Calculated properties

TiAlI6 (R3), on the lattice of TiCrI6 by B3LYP => magnetic moment per atom 0.1 μB per atom
TaNbO5 (No. 12), -3.6% strain applied along the [010] axis by r2SCAN meta-GGA => m_h* (harmonic average over directions) 1.755 m_e, uniaxial normal stress (compression negative) -11.56 GPa
CSi3 (No. 115), under an applied pressure of 3 GPa by DFT (PBE) => volume strain ε_V -2.293 %
LaPd2Ge2 (I4/mmm), -4.5% uniaxial strain along [001] by DFT (PBEsol) => atomic volume 19 Å3/atom
TiNbN2 (No. 10), (001) plane strained biaxially by +1.6% by PET-OMat-S (machine-learned potential) => atomic volume 10 Å3/atom
HfCrC (No. 156), lattice parameters set to HfMoC values by DFT (PBEsol) => magnetic moment per atom 0.4 μB per atom
CuTaS3 (No. 38) by DFT (PBEsol) => density of states N(E) averaged over approximately E_F ± 0.2 eV 0.411 states/eV per atom
LaYTi2O6 (No. 164) by MACE-MPA-0 (machine-learned potential) => Hill shear modulus 45.78 GPa, Hill-averaged Young's modulus 124.4 GPa, c11 180.3 GPa, c12 116.1 GPa, c13 127.6 GPa, c33 236.0 GPa
HfSSe (No. 12), under an applied pressure of 6 GPa by PBE+D3(BJ) (remark: without LO-TO splitting) => highest phonon wavenumber at q = 0 (without LO–TO splitting) 330 1/cm
Ca2PbP2 (No. 115) by RPBE (remark: doubtful: the gap is so narrow that the bands may be inverted) => conduction-band effective mass 0.50 m_e
AgCu2Ni (No. 216), lattice parameters set to AgCu2Al values by DFT-LDA => density of states N(E) averaged over approximately E_F ± 0.2 eV 0.462 states/eV per atom, average band velocity magnitude at E_F 5.759 10⁵ m/s, max. atomic spin moment m_s 0.000 μB
ZrNbPt2 (No. 38) by DFT (PBEsol) => heat of formation -0.8 eV/atom
ordered Mg0.5Cd0.5Te (No. 156), sheared by +4.5% between the [1-100] and [0001] axes by DFT (PBE) => mean NN distance 2.830 angstrom, minimum distance from Mg to its nearest neighbors 2.818 angstrom, longest center-to-vertex distance in the Mg coordination polyhedron 2.835 angstrom
Ba3Ga3Si2VO14 (No. 150) by DFT-LDA (remark: doubtful) => m_h* (harmonic average over directions) 2.750 m_e
IrCoSi (No. 6) by DFT (PBEsol) => atomic volume 12 Å3/atom
WSSe (No. 156), +1.5% strain along [11-20], no Poisson relaxation by PBE+D3(BJ) => conduction-band effective mass 0.43 m_e